Calculated properties

- the reaction Ti(N(CH3)2)2Cl2* → Ti(N(CH3)2)Cl2* + N(CH3)2* on Al-terminated γ-TiAl(110) precovered with 7.3 Cl per nm², 1.37 nm² cell: harmonic transition-state theory on optB88-vdW//rev-vdW-DF2 (remark: the same calculation in rev-vdW-DF2 missed its lab check on clean surfaces' barriers; the layer has a lower arrangement that the search missed; the surface itself rearranges; counts from the reactant's rearranged layer; the top may be too high, as its layer is in a higher form than the reactant's; the search may have missed a lower arrangement of the layer; may include a further rebuilding of the surface; the layer is metastable; any barrier to entering the layer is left out; may be too fast, as any rise to the separated fragments isn't counted) log10 of the reaction probability per collision from the gas (300 °C, if the layer doesn't block it) -7.7
- reaction Ru(C6H6)(chd)* → Ru(cyclo[CCHCHCHCHCH])(chd)* + H* on Ru(10-15) precovered with 11.8 H per nm², 1.69 nm² cell, chd: 1,3-cyclohexadiene: harmonic transition-state theory on rev-vdW-DF2 (remark: this method missed its lab check on clean surfaces' barriers; may be too fast, as any rise to the separated fragments isn't counted) log10 of the reaction probability per collision from the gas (300 °C, if the layer doesn't block it) 0.0
- CH3OH* dissociation to CH2OH* and H* on the PhEt-covered Mo(321) surface (1.2 PhEt/nm²), 1.67 nm² cell, PhEt: ethylbenzene: harmonic transition-state theory on optB88-vdW//rev-vdW-DF2 (remark: the same calculation in rev-vdW-DF2 missed its lab check on clean surfaces' barriers; any barrier to entering the layer is left out) log10 of the reaction probability per collision from the gas (300 °C, if the layer doesn't block it) -1.1
- reaction Ru(dmbd)(CO)3* → Ru(CH3C(CH2)C(CH2)CH2)(CO)3* + H* on Al-terminated RuAl(100) precovered with 1.9 CH3CH(CH2)CH3 per nm², 1.61 nm² cell, dmbd: 2,3-dimethylbutadiene: harmonic transition-state theory on optB88-vdW//rev-vdW-DF2 (remark: the same calculation in rev-vdW-DF2 missed its lab check on clean surfaces' barriers; any barrier to entering the layer is left out; DFT didn't follow the whole path; may be too fast, as any rise to the separated fragments isn't counted) log10 of the reaction probability per collision from the gas (300 °C, if the layer doesn't block it) -3.9
- SiH4* → SiH3* + H* step on Si-terminated TaSi2(10-12) at a CH3 precoverage of 7.9 nm⁻², periodic surface cell of 1.53 square nanometres: harmonic transition-state theory on r2SCAN+rVV10//rev-vdW-DF2 (remark: the same calculation in rev-vdW-DF2 missed its lab check on clean surfaces' barriers; the layer has a lower arrangement that the search missed; the surface itself rearranges; the layer rearranges into a higher form than its reference, and a lower one may exist; any barrier to entering the layer is left out) log10 of the reaction probability per collision from the gas (300 °C, if the layer doesn't block it) 0.0
- Si2H6* dissociating to SiH3SiH2* + H* on Ir(111) at 2.5 Me-amd/nm², 1.61 nm² cell, Me-amd: N,N'-dimethylacetamidinate: harmonic transition-state theory on rev-vdW-DF2 (remark: this method missed its lab check on clean surfaces' barriers; the saddle is mainly another motion than the bond's breaking; further bonds break past the saddle) log10 of the reaction probability per collision from the gas (300 °C, if the layer doesn't block it) -2.5
- the reaction Rh(acac)(cod)* → Rh(cod)* + acac* on Rh(211) precovered with 7.9 O per nm², 1.78 nm² cell, acac: acetylacetonate, cod: 1,5-cyclooctadiene: harmonic transition-state theory on RPBE//rev-vdW-DF2 (remark: any barrier to entering the layer is left out; only an estimate, as no saddle converged; may be too fast, as any rise to the separated fragments isn't counted) log10 of the reaction probability per collision from the gas (300 °C, if the layer doesn't block it) -16.1
- SiH2I2* → SiH2I* + I* on CoSi(100) (Co/Si-terminated) with 3.2 nm⁻² of preadsorbed N,N'-dimethylacetamidinate, 1.56 nm² cell, Me-amd: N,N'-dimethylacetamidinate: harmonic transition-state theory on optB88-vdW//rev-vdW-DF2 (remark: the same calculation in rev-vdW-DF2 missed its lab check on clean surfaces' barriers; the layer has a lower arrangement that the search missed; the saddle has no imaginary mode on a rigid slab; any barrier to entering the layer is left out; the saddle is mainly another motion than the bond's breaking) log10 of the reaction probability per collision from the gas (300 °C, if the layer doesn't block it) -2.7
- reaction Ti(CH3)2Cp2* → Ti(CH2)(CH3)Cp2* + H* on Si-terminated C54-TiSi2(111) precovered with 8.8 Cl per nm², periodic surface cell of 1.82 square nanometres: harmonic transition-state theory on rev-vdW-DF2 (remark: this method missed its lab check on clean surfaces' barriers; the barrier may be far too high, as the path may not begin at the reactant's lowest pose; the surface itself rearranges; counts from the reactant's rearranged layer; the top may be too high, as its layer is in a higher form than the reactant's; may include a further rebuilding of the surface; only an estimate, as no saddle converged; may be too fast, as any rise to the separated fragments isn't counted) log10 of the reaction probability per collision from the gas (300 °C, if the layer doesn't block it) -24.1